With LAK on r²SCAN geometries, we obtain for an O atom (bonded to 2 Ga and 1 Zn; 3.93 Å from the defect) at interstitial H (charge -1; as a hydroxyl; nearest metals Ga at 2.4 Å, In at 2.6 Å, In at 2.8 Å, Ga at 2.8 Å and In at 2.8 Å) in a-InGaZnO₄ (low density, 5.53 g/cc) (remark: such values missed their lab check; a learned potential made the glass; the structure isn't a minimum in HSE06; metals trap two of the electrons, and in HSE06 such forms are almost never as stable as charge +1; includes a lasting rearrangement of the glass) an oxygen-17 quadrupolar coupling C_Q of 4.72 MHz.